First-principles data

When tetragonal K2NiAlO4 (I-4, #82) is calculated with r²SCAN+U, the maximum local magnetic moment is 1.96 μB, the net magnetization is 0.30 T and the energetic preference for ferromagnetism over the lowest-lying alternative ordering is 2 meV per magnetic atom.
When Ti2MoMn (Fm-3m) (no spin) is calculated with r2SCAN, the atomic volume is 14 Å^3/atom.
When half-Heusler TiIrAs is calculated with PBEsol, the shear modulus is 66 GPa and the Young modulus is 177 GPa.
We ran r²SCAN+U+rVV10 on Fe14O19(OH)4·H2O (C2) and found that its ΔE_f is -1.6 eV per atom.